Computed values

In2Sn (space group P63/mmc) was studied in r2SCAN, where its lowest Γ-point phonon frequency excluding acoustic modes (imaginary reported as negative) equals -30.50 cm⁻¹.
Within PET-OMat-S (machine-learned potential), Sr3PN (space group Cm) is found to have a heat of formation of -0.71 eV/atom.
PtZnAgSb (space group F-43m) was studied in r2SCAN, where its volume equals 17.9 A^3/atom.
AuAlSe2 (space group Pccm) was studied in r2SCAN+D3(BJ), where its calculated energy gap equals 1.77 eV.